First-principles data

[MoO2(H3SiO4)2(OH)]- (solvent: water), trigonal bipyramidal, singlet, ligand bound by 2 O, protonated at O ×6; ligand, in any protonation state: silicate | B3LYP-D4/C-PCM with 12 explicit outer waters | mean bond length from Mo to the ligand's O 1.985 Å | mean bond length from Mo to oxo 1.719 Å | mean bond length from Mo to hydroxide 1.940 Å | number of hydrogen bonds donated to the outer waters 5 | number of hydrogen bonds accepted from the outer waters 7